Simulation summary

* MgBe<sub>2</sub>Ta<sub>2</sub>N<sub>4</sub> in R-3m: HSE06 hybrid DFT computed smallest direct band-gap energy E<sub>g</sub>,dir 1.36 eV
* K<sub>2</sub>PbO<sub>3</sub> in Cmc2<sub>1</sub>: HSE06 hybrid DFT computed smallest direct band-gap energy E<sub>g</sub>,dir 2.80 eV
* Na<sub>2</sub>SrTa<sub>2</sub>O<sub>7</sub> in I4/mmm: HSE06 hybrid DFT computed smallest direct band-gap energy E<sub>g</sub>,dir 4.08 eV
* Na<sub>2</sub>RuONCl<sub>5</sub> in Pmn2<sub>1</sub>: r²SCANh computed smallest direct band-gap energy E<sub>g</sub>,dir 3.22 eV, density ρ 2.62 g/cm^3